Calculated properties

crystal & space group & system & theory & result \\
\hline
BaZnBi2 & I4/mmm & (118) surface & r²SCAN & work function φ 3.40 eV \\
Sr$_2$NiGe$_3$ & No. 69 & - & GGA-PBEsol & modulus of rigidity 40 GPa; Young's modulus 99 GPa \\
orthorhombic Ru$_2$Si$_3$ & - & - & r²SCAN & B$_0$ 217 GPa \\
Sc$_6$SbS$_4$ & No. 63 & - & r²SCAN+rVV10 & elongation of the crystal's equilibrium form 1.2; flatness of the equilibrium crystal shape 1.057; largest {hkl} Wulff area fraction 56 %; weighted surface energy of the Wulff shape 1.03 J/m2; formation energy of a 5 nm nanoparticle -1.635 eV atom⁻¹; sphericity Ψ of the equilibrium particle shape 0.88 \\
Ba2FeO4 & P21/c & - & r²SCAN & density 5.54 g cm⁻³; E$_{compound}$ − E$_{competing}$ phases 13 meV/atom; cohesion energy 5.31 eV atom⁻¹ \\
HfTaAlC & P-6m2 & - & r²SCAN & B$_0$ 177 GPa \\
Zr$_5$SnSb$_3$(10-10) & No. 193 & - & learned potential, on a structure that it relaxed and DFT didn't & CO adsorption energy from a machine learning potential (structure relaxed with that potential, not DFT) -2.46 eV \\
NiAs-type ZrTe(20-21) & - & - & r²SCAN+rVV10 & work function φ 3.64 eV \\
CuBe$_2$GaS$_4$(102) & No. 82 & - & r²SCAN+rVV10 & VBM depth below vacuum (semi-local functional) 5.84 eV; EA (semi-local DFT) 3.35 eV \\
ordered Cd$_{0.75}$Zn$_{0.25}$Te & No. 215 & - & HSE06+D3 & computed band gap 1.83 eV \\
CuHgInTe$_3$ & No. 20 & elements: metals & r²SCAN+rVV10 & E$_{form}$ of the lowest-energy stoichiometric antisite pair 0.11 eV \\
Ag$_2$CdO$_4$ & No. 141 & - & HSE06 & smallest vertical energy difference, up to 5 eV, between the electron band and the next band near the conduction band edge in HSE06 0.00 eV \\